Calculated properties

[HSE06] Ba2PaO4 in No. 55: calculated minimum vertical gap between the valence and conduction bands = 0.34 eV
[r²SCAN] hexagonal InGaO3 in No. 194, elements: metals: formation energy E_f of the most favorable swap defect between two different elements = 0.90 eV
[r²SCAN] Ag2BeSnSe4 in No. 82, temperature: 300: LTC in the direction of easiest heat flow at 300 K from the phonon Boltzmann equation at the r2SCAN level = 0.85 W m-1 K-1, isotope-pure κ_ph at T = 300 K, averaged over directions (BTE, r2SCAN) = 0.80 W m-1 K-1, Γ_4ph/Γ_total of heat-carrying phonons at 300 K (r2SCAN, BTE) = 33.8 %, thermal-conductivity-weighted median phonon mean free path at 300 K from r2SCAN BTE calculations = 16.6 nm, κ_ph,a (300 K, r2SCAN BTE) = 0.85 W m-1 K-1, κ_L along b at 300 K (r2SCAN, phonon BTE) = 0.85 W m-1 K-1
[r2SCAN+rVV10] Ga3O3(AsO4) in No. 160, (13-41) surface plane: specific surface energy = 1.6 J m⁻²
[r²SCAN] ScTi4N5 in No. 71: minimum eigenvalue of the electron-phonon resistivity tensor ρ_e-ph at 300 K = 21.32 μΩ cm
[r²SCAN] NbFeSb half-Heusler: high-frequency dielectric constant = 21.92
[strained cells' stresses (r2SCAN)] Cu4GeO4 in No. 86: longitudinal elastic stiffness given to AMSET = 116 GPa
[HSE06] Ge2Te3 in No. 2, carriers: electrons: minimum vertical separation between the two lowest conduction bands near the CBM (HSE06, up to 5 eV) = 0.47 eV